First-principles data

Calculations on Cd12S9Te2Se in P31m, no. 157 with r2SCAN yield a density of 5.012 g/cm³, a mean distance to the nearest neighbour of 2.574 Å, a lattice constant a of 7.369 Å, a lattice constant c of 13.89 Å, a mean distance from Se to its 4 nearest neighbours of 2.631 Å and a mean distance from Te to its 4 nearest neighbours of 2.776 Å.